At the DFT-r2SCAN level, a (210) slab of ZnBe3Te4 (space group P-43m, cubic) (terminated by half a layer of Be, with Te beneath) shows a surface energy of 0.7 J/m2.
According to r2SCAN with HSE06 band edges, Be on B's site in K3B6O10Br (space group R3m) (site 9b at 0.25 0.75 0.34) (remark: further charges may be stable) has a unpaired electrons (charge 0) of 1 and a unpaired electrons (charge -1) of 0.00.
According to DFT-HSE06, a Tm dopant on a Zn site (TmZn) in chalcopyrite ZnGeAs2 (remark: further charges may be stable; 4f levels left out) has a transition level above valence band (+1/0) of 1.03 eV and a transition level below conduction band (+1/0) of 0.00 eV.
According to r2SCAN+rVV10, the (100) surface of Sn2SiS4 (space group P21/c) (ending in Sn over S, from the bulk band edges) has an electron affinity of 3.0 eV.